Calculated properties

According to r2SCAN+U, yttrium chromium titanium oxide (YCrTiO6) [Cc, monoclinic] has an electric field gradient (EFG) Vzz at titanium nuclei of 3.69 ×10²¹ V/m², a titanium electric field gradient (EFG) asymmetry parameter of 0.86, a size of the Ti NMR quadrupolar coupling CQ of 22.0 MHz and a highest nuclear quadrupole resonance frequency of titanium of 4.35 MHz.
According to r2SCAN+U, potassium manganese uranium oxide (K2MnU3O11) [R-3c, rhombohedral] has an electric field gradient (EFG) Vzz at potassium nuclei of 0.53 ×10²¹ V/m², a potassium electric field gradient (EFG) asymmetry parameter of 0.00, a size of the K NMR quadrupolar coupling CQ of 0.766 MHz, a highest nuclear quadrupole resonance frequency of potassium of 0.383 MHz, an electric field gradient (EFG) Vzz at manganese nuclei of 1.00 ×10²¹ V/m² and a manganese electric field gradient (EFG) asymmetry parameter of 0.00.
According to r2SCAN+U+rVV10, iron orthovanadate [P-1, triclinic] has an electric field gradient (EFG) Vzz at iron nuclei of 2.00 ×10²¹ V/m², an iron electric field gradient (EFG) asymmetry parameter of 0.37, an electric field gradient (EFG) Vzz at vanadium nuclei of -2.33 ×10²¹ V/m², a vanadium electric field gradient (EFG) asymmetry parameter of 0.47, a size of the V NMR quadrupolar coupling CQ of 2.93 MHz and a highest nuclear quadrupole resonance frequency of vanadium of 0.614 MHz.
At the DFT (r2SCAN) level, KMg2ReN4 [Pmn21] shows an electric field gradient (EFG) Vzz at potassium nuclei of 2.40 ×10²¹ V/m², a potassium electric field gradient (EFG) asymmetry parameter of 0.21, a size of the K NMR quadrupolar coupling CQ of 3.50 MHz, a highest nuclear quadrupole resonance frequency of potassium of 1.76 MHz, an electric field gradient (EFG) Vzz at magnesium nuclei of 1.35 ×10²¹ V/m² and a magnesium electric field gradient (EFG) asymmetry parameter of 0.11.
According to r2SCAN+rVV10, vanadium molybdenum selenide (V2MoSe6) [C2/m, monoclinic] has an electric field gradient (EFG) Vzz at vanadium nuclei of -5.05 ×10²¹ V/m², a vanadium electric field gradient (EFG) asymmetry parameter of 0.27, a size of the V NMR quadrupolar coupling CQ of 6.34 MHz, a highest nuclear quadrupole resonance frequency of vanadium of 1.35 MHz, an electric field gradient (EFG) Vzz at molybdenum nuclei of -9.56 ×10²¹ V/m² and a molybdenum electric field gradient (EFG) asymmetry parameter of 0.46.
At the DFT (r2SCAN) level, intermetallic NiPt6Cu2 [Fmmm, orthorhombic] shows an electric field gradient (EFG) Vzz at nickel nuclei of 4.29 ×10²¹ V/m², a nickel electric field gradient (EFG) asymmetry parameter of 0.47, a size of the Ni NMR quadrupolar coupling CQ of 16.8 MHz, a highest nuclear quadrupole resonance frequency of nickel of 8.71 MHz, an electric field gradient (EFG) Vzz at copper nuclei of -0.66 ×10²¹ V/m² and a copper electric field gradient (EFG) asymmetry parameter of 0.68.
At the DFT (r2SCAN) level, EuTc(PO4)2 [C2/m, monoclinic] shows an electric field gradient (EFG) Vzz at europium nuclei of -16.9 ×10²¹ V/m², a europium electric field gradient (EFG) asymmetry parameter of 0.68, a size of the Eu NMR quadrupolar coupling CQ of 370 MHz, a highest nuclear quadrupole resonance frequency of europium of 103 MHz, an electric field gradient (EFG) Vzz at technetium nuclei of -5.44 ×10²¹ V/m² and a technetium electric field gradient (EFG) asymmetry parameter of 0.05.
According to DFT (r2SCAN), intermetallic FeNi9Al2 [P4/mmm, tetragonal] has an electric field gradient (EFG) Vzz at iron nuclei of 0.54 ×10²¹ V/m², an iron electric field gradient (EFG) asymmetry parameter of 0.00 and an electric field gradient (EFG) Vzz at aluminum nuclei of -0.02 ×10²¹ V/m².
At the DFT (r2SCAN) level, calcium manganese germanide (Ca2MnGe2) [C2/m, monoclinic] shows an electric field gradient (EFG) Vzz at manganese nuclei of -1.25 ×10²¹ V/m², a manganese electric field gradient (EFG) asymmetry parameter of 0.59, a size of the Mn NMR quadrupolar coupling CQ of 9.96 MHz and a highest nuclear quadrupole resonance frequency of manganese of 2.82 MHz.
At the r2SCAN+rVV10 level, cesium yttrium magnesium selenide (CsYMgSe3) [Cmcm, orthorhombic] shows an electric field gradient (EFG) Vzz at magnesium nuclei of -1.25 ×10²¹ V/m², a magnesium electric field gradient (EFG) asymmetry parameter of 0.20, a size of the Mg NMR quadrupolar coupling CQ of 6.02 MHz and a highest nuclear quadrupole resonance frequency of magnesium of 1.79 MHz.
At the r2SCAN+U+rVV10 level, Tl2NiMn2O6 [R-3] shows an electric field gradient (EFG) Vzz at thallium nuclei of -19.6 ×10²¹ V/m², a thallium electric field gradient (EFG) asymmetry parameter of 0.00, an electric field gradient (EFG) Vzz at nickel nuclei of 0.98 ×10²¹ V/m², a nickel electric field gradient (EFG) asymmetry parameter of 0.00, a size of the Ni NMR quadrupolar coupling CQ of 3.83 MHz and a highest nuclear quadrupole resonance frequency of nickel of 1.92 MHz.
At the r2SCAN+U level, iron orthotantalate [Pnc2, orthorhombic] shows an electric field gradient (EFG) Vzz at iron nuclei of -2.23 ×10²¹ V/m², an iron electric field gradient (EFG) asymmetry parameter of 0.02, an electric field gradient (EFG) Vzz at tantalum nuclei of 21.6 ×10²¹ V/m², a tantalum electric field gradient (EFG) asymmetry parameter of 0.70, a size of the Ta NMR quadrupolar coupling CQ of 1654 MHz and a highest nuclear quadrupole resonance frequency of tantalum of 336 MHz.
At the r2SCAN+rVV10 level, Rb2Cd2Po2S [C2/m, monoclinic] shows an electric field gradient (EFG) Vzz at rubidium nuclei of 3.91 ×10²¹ V/m², a rubidium electric field gradient (EFG) asymmetry parameter of 0.24, a size of the Rb NMR quadrupolar coupling CQ of 12.6 MHz, a highest nuclear quadrupole resonance frequency of rubidium of 6.36 MHz, an electric field gradient (EFG) Vzz at cadmium nuclei of -5.01 ×10²¹ V/m² and a cadmium electric field gradient (EFG) asymmetry parameter of 0.48.
At the DFT (r2SCAN) level, intermetallic CaCu4Au [F-43m, cubic] shows an electric field gradient (EFG) Vzz at calcium nuclei of 0.00 ×10²¹ V/m², an electric field gradient (EFG) Vzz at copper nuclei of -4.88 ×10²¹ V/m², a copper electric field gradient (EFG) asymmetry parameter of 0.00, a size of the Cu NMR quadrupolar coupling CQ of 26.0 MHz, a highest nuclear quadrupole resonance frequency of copper of 13.0 MHz and an electric field gradient (EFG) Vzz at gold nuclei of 0.00 ×10²¹ V/m².
At the DFT (r2SCAN) level, intermetallic Cu6Au8Ga [R-3, rhombohedral] shows an electric field gradient (EFG) Vzz at copper nuclei of 2.44 ×10²¹ V/m², a copper electric field gradient (EFG) asymmetry parameter of 0.16, a size of the Cu NMR quadrupolar coupling CQ of 13.0 MHz, a highest nuclear quadrupole resonance frequency of copper of 6.52 MHz, an electric field gradient (EFG) Vzz at gallium nuclei of 10.3 ×10²¹ V/m² and a gallium electric field gradient (EFG) asymmetry parameter of 0.00.
At the DFT (r2SCAN) level, La4Ru2In5 [P2/m] shows an electric field gradient (EFG) Vzz at ruthenium nuclei of 10.2 ×10²¹ V/m², a ruthenium electric field gradient (EFG) asymmetry parameter of 0.91, a size of the Ru NMR quadrupolar coupling CQ of 113 MHz and a highest nuclear quadrupole resonance frequency of ruthenium of 30.4 MHz.
At the DFT (r2SCAN) level, intermetallic ScCo4Sn [F-43m, cubic] shows an electric field gradient (EFG) Vzz at scandium nuclei of 0.00 ×10²¹ V/m², an electric field gradient (EFG) Vzz at cobalt nuclei of -4.67 ×10²¹ V/m², a cobalt electric field gradient (EFG) asymmetry parameter of 0.00, a size of the Co NMR quadrupolar coupling CQ of 47.4 MHz, a highest nuclear quadrupole resonance frequency of cobalt of 10.2 MHz and an electric field gradient (EFG) Vzz at tin nuclei of 0.00 ×10²¹ V/m².
At the r2SCAN+rVV10 level, Ag5SbTe6 [C2/m, monoclinic] shows an electric field gradient (EFG) Vzz at antimony nuclei of 1.75 ×10²¹ V/m², an antimony electric field gradient (EFG) asymmetry parameter of 0.67, a size of the Sb NMR quadrupolar coupling CQ of 23.0 MHz and a highest nuclear quadrupole resonance frequency of antimony of 6.43 MHz.
At the r2SCAN+rVV10 level, C10H13ClN4O3 [P-1] shows an electric field gradient (EFG) Vzz at chlorine nuclei of 33.9 ×10²¹ V/m², a chlorine electric field gradient (EFG) asymmetry parameter of 0.04, a size of the Cl NMR quadrupolar coupling CQ of 66.9 MHz and a highest nuclear quadrupole resonance frequency of chlorine of 33.5 MHz.
At the DFT (r2SCAN) level, intermetallic MgPt2Ag [I4/mmm, tetragonal] shows an electric field gradient (EFG) Vzz at magnesium nuclei of -0.96 ×10²¹ V/m², a magnesium electric field gradient (EFG) asymmetry parameter of 0.00, a size of the Mg NMR quadrupolar coupling CQ of 4.60 MHz, a highest nuclear quadrupole resonance frequency of magnesium of 1.38 MHz, an electric field gradient (EFG) Vzz at silver nuclei of -7.28 ×10²¹ V/m² and a silver electric field gradient (EFG) asymmetry parameter of 0.00.
According to DFT (r2SCAN), Ba2(HF)3(AsF6)(BF4)2F [P6_3/mmc, hexagonal] has an electric field gradient (EFG) Vzz at barium nuclei of -1.37 ×10²¹ V/m², a barium electric field gradient (EFG) asymmetry parameter of 0.00, a size of the Ba NMR quadrupolar coupling CQ of 7.84 MHz, a highest nuclear quadrupole resonance frequency of barium of 3.92 MHz, an electric field gradient (EFG) Vzz at boron nuclei of 0.129 ×10²¹ V/m² and a boron electric field gradient (EFG) asymmetry parameter of 0.00.
At the r2SCAN+U level, SrMnPuO6 [P-31c] shows an electric field gradient (EFG) Vzz at strontium nuclei of -4.53 ×10²¹ V/m², a strontium electric field gradient (EFG) asymmetry parameter of 0.33, a size of the Sr NMR quadrupolar coupling CQ of 33.4 MHz, a highest nuclear quadrupole resonance frequency of strontium of 5.52 MHz, an electric field gradient (EFG) Vzz at manganese nuclei of -1.18 ×10²¹ V/m² and a manganese electric field gradient (EFG) asymmetry parameter of 0.58.
At the DFT (r2SCAN) level, NaAc2InS5 [Cmc21] shows an electric field gradient (EFG) Vzz at sodium nuclei of 0.15 ×10²¹ V/m², a sodium electric field gradient (EFG) asymmetry parameter of 0.69, a size of the Na NMR quadrupolar coupling CQ of 0.377 MHz, a highest nuclear quadrupole resonance frequency of sodium of 0.203 MHz, an electric field gradient (EFG) Vzz at indium nuclei of 6.47 ×10²¹ V/m² and an indium electric field gradient (EFG) asymmetry parameter of 0.12.
According to DFT (r2SCAN), intermetallic MgTiAl2 [P4/mmm, tetragonal] has an electric field gradient (EFG) Vzz at magnesium nuclei of 0.99 ×10²¹ V/m², a magnesium electric field gradient (EFG) asymmetry parameter of 0.00, a size of the Mg NMR quadrupolar coupling CQ of 4.78 MHz, a highest nuclear quadrupole resonance frequency of magnesium of 1.43 MHz, an electric field gradient (EFG) Vzz at titanium nuclei of 0.25 ×10²¹ V/m² and a titanium electric field gradient (EFG) asymmetry parameter of 0.00.
At the DFT (r2SCAN) level, Ba2GdTaO6 [Fm-3m] shows an electric field gradient (EFG) Vzz at barium nuclei of 0.00 ×10²¹ V/m², an electric field gradient (EFG) Vzz at gadolinium nuclei of 0.00 ×10²¹ V/m², an electric field gradient (EFG) Vzz at tantalum nuclei of 0.00 ×10²¹ V/m², an electric field gradient (EFG) Vzz at oxygen nuclei of -1.12 ×10²¹ V/m², an oxygen electric field gradient (EFG) asymmetry parameter of 0.00 and a size of the O NMR quadrupolar coupling CQ of 0.696 MHz.
According to DFT (r2SCAN), CaGd2B10O19 [C2, monoclinic] has an electric field gradient (EFG) Vzz at calcium nuclei of -3.81 ×10²¹ V/m², a calcium electric field gradient (EFG) asymmetry parameter of 0.24, a size of the Ca NMR quadrupolar coupling CQ of 3.75 MHz, a highest nuclear quadrupole resonance frequency of calcium of 0.800 MHz, an electric field gradient (EFG) Vzz at gadolinium nuclei of -15.2 ×10²¹ V/m² and a gadolinium electric field gradient (EFG) asymmetry parameter of 0.40.
At the r2SCAN+rVV10 level, C8H12HgN2S2 [C2/c, monoclinic] shows an electric field gradient (EFG) Vzz at nitrogen nuclei of -7.12 ×10²¹ V/m², a nitrogen electric field gradient (EFG) asymmetry parameter of 0.28, a size of the N NMR quadrupolar coupling CQ of 3.52 MHz, a highest nuclear quadrupole resonance frequency of nitrogen of 2.88 MHz, an electric field gradient (EFG) Vzz at sulfur nuclei of -20.7 ×10²¹ V/m² and a sulfur electric field gradient (EFG) asymmetry parameter of 0.68.
At the DFT (r2SCAN) level, AgMnS2 [P63/mmc] shows an electric field gradient (EFG) Vzz at sulfur nuclei of 1.62 ×10²¹ V/m², a sulfur electric field gradient (EFG) asymmetry parameter of 0.00, a size of the S NMR quadrupolar coupling CQ of 2.72 MHz and a highest nuclear quadrupole resonance frequency of sulfur of 1.36 MHz.
At the r2SCAN+rVV10 level, Na2MoO2F4·H2O [P2_12_12_1, orthorhombic] shows an electric field gradient (EFG) Vzz at molybdenum nuclei of 11.7 ×10²¹ V/m², a molybdenum electric field gradient (EFG) asymmetry parameter of 0.83, a size of the Mo NMR quadrupolar coupling CQ of 6.20 MHz and a highest nuclear quadrupole resonance frequency of molybdenum of 1.69 MHz.
According to r2SCAN+U, thulium chromite [Pnma, orthorhombic] has an electric field gradient (EFG) Vzz at chromium nuclei of 0.86 ×10²¹ V/m², a chromium electric field gradient (EFG) asymmetry parameter of 0.31, a size of the Cr NMR quadrupolar coupling CQ of 3.11 MHz and a highest nuclear quadrupole resonance frequency of chromium of 1.58 MHz.
At the r2SCAN+rVV10 level, C22H24CuN6O10 [P-1, triclinic] shows an electric field gradient (EFG) Vzz at copper nuclei of -11.3 ×10²¹ V/m², a copper electric field gradient (EFG) asymmetry parameter of 0.37, a size of the Cu NMR quadrupolar coupling CQ of 59.9 MHz and a highest nuclear quadrupole resonance frequency of copper of 30.6 MHz.
According to r2SCAN+rVV10, La4GaAsSe2 [P2/m, monoclinic] has an electric field gradient (EFG) Vzz at gallium nuclei of 6.67 ×10²¹ V/m², a gallium electric field gradient (EFG) asymmetry parameter of 0.04, a size of the Ga NMR quadrupolar coupling CQ of 27.6 MHz, a highest nuclear quadrupole resonance frequency of gallium of 13.8 MHz, an electric field gradient (EFG) Vzz at arsenic nuclei of 1.79 ×10²¹ V/m² and an arsenic electric field gradient (EFG) asymmetry parameter of 0.02.